Al₃Sc (Pm-3m), substitutional Mn solute on the Al site at a coherent (111) twin boundary
functional: PBEsol on r2SCAN geometries
remark: not checked against measurements; this method finds another magnetic state
segregation energy (on the site nearest the fault plane, negative if bound): -0.090 eV